At the DD-RSH-CAM level, interstitial Ru in ceria (CeO2) in Fm-3m (remark: a lower state may be missing; less sure for a partly filled d or f shell; r2SCAN misplaces the host's 4f levels; this method missed its lab check) shows a charge-state transition level (+4/+3) referenced to the VBM of 2.24 eV, a charge-state transition level (+4/+3) under the CBM of 2.90 eV, a charge-state transition level (+3/+2) referenced to the VBM of 2.64 eV and a charge-state transition level (+3/+2) under the CBM of 2.50 eV.
At the rev-vdW-DF2 level, an adlayer of AlCl on Al-terminated θ-CuAl2(001) (1.46 nm² cell) (remark: not checked against measurements) shows an integral adsorption energy per adsorbate at 0.7 nm⁻² (negative if bound) of -1.69 eV, an integral adsorption energy per adsorbate at 2.7 nm⁻² (negative if bound) of -1.92 eV, an integral adsorption energy per adsorbate at 4.1 nm⁻² (negative if bound) of -1.90 eV, an integral adsorption energy per adsorbate at 8.2 nm⁻² (negative if bound) of -1.92 eV, an integral adsorption energy per adsorbate at 8.9 nm⁻² (negative if bound) of -1.82 eV and an integral adsorption energy per adsorbate at 9.6 nm⁻² (negative if bound) of -1.76 eV.
At the DFT (r2SCAN) level, a substitutional C impurity at the Al site in aluminum antimonide (net charge +1 e) shows a C displacement from the ideal lattice site of 0.00 Å.
According to B3LYP-D4/C-PCM with 12 explicit outer waters, aqueous C4H15N3²⁺ (singlet, protonated at amine N ×2; ligand, in any protonation state: diethylenetriamine) has an average number of HBs donated to the outer solvating waters of 4.7 and a mean number of H-bonds accepted by the solute from the outer waters of 0.7.